Computed values

compound; system; method; remark; exit angle of the reflected Kr (from the normal) [degrees]; scattering angle of the reflected Kr (from its incident direction) [degrees]
amorphous SiO₂ grafted with 4.1 Si-CH₃ per nm²; one impact of a neutral 25 eV Kr atom, incident along the normal, aimed at a point 0.1 Å from the highest Si atom, on a line that passes 1.28 Å from H 1.7 Å above the top and 1.40 Å from C 0.8 Å above the top, slab at 0 K; r²SCAN molecular dynamics; "not checked against measurements; one trajectory, not a mean; a learned potential made the glass"; 23; 157